Computed values

When an H atom (of a hydroxyl; nearest O at 0.972 and 1.90 Å; its O has Ga at 2.00 Å (which has 5 O), Zn at 2.04 Å (5 O), In at 2.31 Å (5 O)) at interstitial H (charge -1; as a hydroxyl; nearest metals Ga at 2.3 Å, Ga at 2.4 Å, Zn at 2.4 Å, In at 2.6 Å and Zn at 2.7 Å) in amorphous InGaZnO4 is calculated with LAK on r²SCAN geometries (remark: such values missed their lab check, which had only other elements; a learned potential made the glass; it may ionize in a larger cell; metals trap two of the electrons, and in HSE06 such forms are almost never as stable as charge +1; includes a lasting rearrangement of the glass), the ²H QCC (C_Q) is 0.258 MHz and the quadrupole asymmetry parameter η is 0.02.